DFT results

formula & symmetry & system & method & remark & m$_{loc}$(Fe defect), sign relative to the total moment of the cell [Bohr magnetons] \\
\hline
orthorhombic TiSi$_2$ & Fddd & Fe substitutional on Ti, with a the shortest axis and c the longest & PBEsol & it's magnetic in only some functionals & 0.00 \\
RuAl & Pm-3m & Fe on Al's site & PBEsol & - & 2.37 \\